Calculated properties

| Formula | System | Theory | Remark | Ea(D) of the defect (q = +1, 100–400 °C) [eV] | log₁₀(D₀ / cm² s⁻¹) for charge state +1, 100–400 °C |
|---|---|---|---|---|---|
| hydrogen interstitial (H_i) in a-InGaZnO₄ quenched at a rate of 3 K/ps | 168-atom sample no. 6 | HSE06 + transition-state theory with r²SCAN prefactors | a learned potential made the glass; the activation energy is too high, to judge by measurements | 1.55 | -0.7 |